We ran PET-MAD-S 1.6+D3(BJ) (machine-learned potential) on Ruddlesden-Popper Sr2TiO4 (biaxial ε∥ = -0.75%, (100) plane) and found that its energy difference ΔE with respect to the unstrained lattice is 1.487 meV per atom and its avg. in-plane stress (+ = tension) is -2.366 GPa.

We ran PBE on ScMn2SbO6 [Fm-3m] (remark: not the ground state) and found that its calculated density is 4.875 g/cc, its average distance from each atom to its closest neighbor is 2.137 angstrom, its a-axis length is 7.977 angstrom and its ⟨dNN⟩ (Mn site, 12-fold coordination) is 2.821 angstrom.

We ran GW (G0W0 from PBE) on Sb2SSeTe [R3m] and found that its theoretical energy gap is 0.6 eV.

When Hg3SSeTe [Imm2] is calculated with PET-OMAD-S (machine-learned potential), the cell volume per atom is 29 Å^3/atom.